Simulation summary

Crystal & Space group & Case & Method & Result \\
\hline
AlGeSbSe & P3m1 & - & rev-vdW-DF2 & lowest optical phonon at the zone centre (negative if imaginary) 50.22 cm⁻¹ \\
CdHgS3SeZn2 & Amm2 & +2.25% biaxial strain in the (100) plane & DFT (LDA) & lowest optical phonon at the zone centre (negative if imaginary) 30.02 cm⁻¹ \\
Pb5S2SnTe4 & Pm & -3.6% biaxial strain in the (100) plane & PET-OMAD-S (machine-learned potential) & lowest optical phonon at the zone centre (negative if imaginary) 25.22 cm⁻¹ \\
potassium sodium indium iodide (K2NaInI4) & P2/m & +0.75% uniaxial strain along [010] & DFT-r2SCAN & lowest optical phonon at the zone centre (negative if imaginary) 27.61 cm⁻¹; mean electronic relative permittivity 3.466; long-wavelength refractive index (mean over directions) 1.862 \\
TiTa2Mo3 intermetallic & Cmm2 & - & SevenNet-l3i5 (machine-learned potential) & lowest optical phonon at the zone centre (negative if imaginary) 39.60 cm⁻¹ \\
Ru7Al intermetallic & Fm-3m & - & DFT-PBEsol & lowest optical phonon at the zone centre (negative if imaginary) 66.25 cm⁻¹ \\
Zn2SiO4 & P-3m1 & - & rigid-ion Morse (force field) & lowest optical phonon at the zone centre (negative if imaginary) 72.16 cm⁻¹ \\
hafnium palladium phosphide (HfPd2P2) & P-3m1 & - & DFT-PBEsol & lowest optical phonon at the zone centre (negative if imaginary) 116.7 cm⁻¹; resistivity from phonons at 300 K (in the basal plane) 21.94 μΩ cm; resistivity from phonons at 300 K (along c) 20.33 μΩ cm; electron-phonon coupling constant λ 0.590; electrons' mean free path at 300 K 4.378 nm \\
lead germanide (PbGe5) & P6_3mc & - & PET-OMAD-S (machine-learned potential) & lowest optical phonon at the zone centre (negative if imaginary) 18.98 cm⁻¹ \\
HfZrTi2N4 & Pmm2 & - & DFT-PBEsol & lowest optical phonon at the zone centre (negative if imaginary) 151.5 cm⁻¹; electron-phonon coupling constant λ 0.325; electrons' mean free path at 300 K 9.578 nm \\
vanadium bismuth oxide (VBiO5) & C2/c & +0.75% biaxial strain in the (001) plane & DFT-r2SCAN & lowest optical phonon at the zone centre (negative if imaginary) 35.41 cm⁻¹; mean electronic relative permittivity 4.592; long-wavelength refractive index (mean over directions) 2.143 \\
MgAlIn2 & I-4m2 & +1.5% biaxial strain in the (001) plane & DFT-PBEsol & lowest optical phonon at the zone centre (negative if imaginary) 83.93 cm⁻¹ \\
PbGe2Si5 & I-42m & - & AM05 & lowest optical phonon at the zone centre (negative if imaginary) 70.03 cm⁻¹ \\
barium tungsten fluoride (BaWF6) & Fm-3m & +1% uniaxial strain along [001] & SevenNet-l3i5 (machine-learned potential) & lowest optical phonon at the zone centre (negative if imaginary) 23.72 cm⁻¹ \\
yttrium palladium germanide (Y2PdGe) & Amm2 & - & PET-OMat-S (machine-learned potential) & lowest optical phonon at the zone centre (negative if imaginary) 91.15 cm⁻¹ \\
scandium indium aluminum nitride (ScIn3AlN5) & R3m & - & PET-MAD-S 1.6 (machine-learned potential) & lowest optical phonon at the zone centre (negative if imaginary) 55.50 cm⁻¹ \\